| formula | symmetry | functional | remark | energy of mixing from Ba3NAs and Ba3NP in the Pm-3m structure [meV/atom] |
|---|---|---|---|---|
| Ba6N2AsP | Fm-3m, cubic | DFT (LDA) | doubtful: it includes the strain energy of another functional's geometry | 0.402 |